Computed values

Task: estimate the optB88-vdW result for TaAl3 in I4/mmm.
Answer: near-Fermi-level density of states (DOS, window half-width ≈ 0.2 eV) 0.403 states/eV per atom

Task: estimate the r2SCAN result for TiSF2 in P4/mmm (remark: doubtful).
Answer: elastic stiffness constant C<sub>33</sub> 309.7 GPa